First-principles data

formula; symmetry; functional; closest Sc–Br contact distance [Å]; closest K–Br contact distance [Å]; closest Rb–Br contact distance [Å]
Br6 K1 Rb2 Sc1; P21/c, no. 14; r2SCAN+rVV10; 2.64; 3.13; 3.39